Formula  System  Functional  q_Bader(Cl, reacting atom) at the TS [e]
Re(0001) with a terrace Cl coverage of 5.7 nm⁻²  etch step *ReO3 + *Cl → ReO3Cl(g) (the Re is an adatom, and takes Cl from the terrace), surface area of 1.05 nm² per cell  r²SCAN+rVV10  -0.55